{"compound": "Ca2CN2I2", "space_group": "No. 12", "method": "r2SCAN+rVV10", "electric field gradient (EFG) V_zz at nitrogen nuclei [×10²¹ V/m²]": 1.29, "asymmetry parameter η of the N EFG tensor": 0.36, "absolute value of eQV_zz/h at the nitrogen nucleus [MHz]": 0.636, "highest N NQR frequency [MHz]": 0.535, "electric field gradient (EFG) V_zz at iodine nuclei [×10²¹ V/m²]": 10.3, "asymmetry parameter η of the I EFG tensor": 0.23}
{"compound": "AlNbTi2B8", "space_group": "No. 191", "method": "r2SCAN", "electric field gradient (EFG) V_zz at titanium nuclei [×10²¹ V/m²]": 1.97, "asymmetry parameter η of the Ti EFG tensor": 0.00, "absolute value of eQV_zz/h at the titanium nucleus [MHz]": 11.8, "highest Ti NQR frequency [MHz]": 2.52, "electric field gradient (EFG) V_zz at niobium nuclei [×10²¹ V/m²]": 4.22, "asymmetry parameter η of the Nb EFG tensor": 0.00}
{"compound": "Ga3Zn4PtCa2", "space_group": "No. 115", "method": "r2SCAN", "electric field gradient (EFG) V_zz at calcium nuclei [×10²¹ V/m²]": 0.52, "asymmetry parameter η of the Ca EFG tensor": 0.51, "absolute value of eQV_zz/h at the calcium nucleus [MHz]": 0.514, "highest Ca NQR frequency [MHz]": 0.107}
{"compound": "Ga3AgY2", "space_group": "No. 194", "method": "r2SCAN", "electric field gradient (EFG) V_zz at silver nuclei [×10²¹ V/m²]": 4.17, "asymmetry parameter η of the Ag EFG tensor": 0.00, "electric field gradient (EFG) V_zz at gallium nuclei [×10²¹ V/m²]": 6.52, "asymmetry parameter η of the Ga EFG tensor": 0.53, "absolute value of eQV_zz/h at the gallium nucleus [MHz]": 27.0, "highest Ga NQR frequency [MHz]": 14.1}